## Ni₉V₂As in P4/mmm
r2SCAN meta-GGA results
resistivity times mean free path along worst axis: 35.9 ×10⁻¹⁶ Ω m²
spin polarisation of current: 34 %

## Ga₂ZnCu₄Ti in P4/mmm
r2SCAN meta-GGA results
resistivity times mean free path along worst axis: 19.0 ×10⁻¹⁶ Ω m²